## gas-phase reaction BMe3 + H2O → BMe2(OH) + CH4
ωB97M(2)//PBE0-D3(BJ) results
enthalpy change of the reaction at 298 K: -136.9 kJ/mol

## the gas-phase dissociative ionization e⁻ + HNsBu2 → CH3CH2CHNHCH(CH3)CH2CH3 + CH3⁺ + 2 e⁻, parent molecule: di-sec-butylamine
B2GP-PLYP-D3(BJ)//ωB97X-D3(BJ) results
remark: this method's mean absolute error is over its lab check's limit
thermodynamic threshold energy at 0 K: 13.07 eV